DFT results

formula & space group & system & theory & result \\
\hline
GeSiH3 & C2/m, No. 12 & - & r2SCAN+rVV10 & shear modulus μ 13 GPa; Young's modulus 30 GPa \\
Mo8BS16Br3 & R32, No. 155 & - & HSE06 & calculated E_gap 1.66 eV \\
LaBiO2Te & Cmcm, No. 63 & (110)-oriented surface & r2SCAN+rVV10 & surface energy σ 0.74 J m-2 \\
LiAgGaAlO4 & Pc & - & r2SCAN+rVV10 & volume per atom 11.8 Å³ per atom \\
Zn2OSe & I-42d, No. 122 & - & HSE06 & volume per atom 16.6 Å³ per atom \\
gamma-BiB3O6 & P21/c & - & an optimally tuned hybrid (PBE-based, with a spin-orbit correction) & calculated difference between the minimum direct gap and the fundamental gap with the optimally tuned hybrid functional 0.00 eV \\
Cu4SiPS4 & I-4, No. 82 & - & r2SCAN & width of the spectral range with hyperbolic behavior 0.00 eV; C*ab 21; color coordinate L* 52; a* 18; yellowness (b*) 10; minimum ħω_p over polarizations 1.56 eV \\
lanthanum orthotantalate & P2_1/c, No. 14 & - & r2SCAN & B0 136 GPa \\